Calculated properties

| Formula | Symmetry | System | Method | Donor ionization energy ΔE_D from the conduction band edge [eV] | Energy of the defect's acceptor level (E_VBM = 0) [eV] | Deepest defect level measured from the nearest band edge [eV] |
|---|---|---|---|---|---|---|
| Ga3AsTe2Se | Cm | Bi on Te's site | r2SCAN+rVV10, against HSE06's band edges | 1.15 | 0.33 | 0.33 |
| MgZnO2 | P3m1 | N on O's site | r2SCAN, against HSE06's band edges | 2.64 | 2.07 | 1.47 |